Computed values

| Crystal | Space group | System | Theory | Remark | Result |
|---|---|---|---|---|---|
| GeMn3 | Pm-3m | -3% [001] uniaxial strain | PBEsol | - | orbital moment of the most magnetic element 0.016 μB; total energy per atom referenced to zero strain 1.629 meV atom⁻¹; σ (uniaxial, tension positive) -1.400 GPa |
| CoRh5 | P-3m1 | +1% biaxial strain parallel to (0001) | r2SCAN | doubtful | orbital moment of the most magnetic element 0.107 μB; total energy per atom referenced to zero strain 4.630 meV atom⁻¹; average in-plane stress (σxx + σyy)/2 (tensile > 0) 5.331 GPa |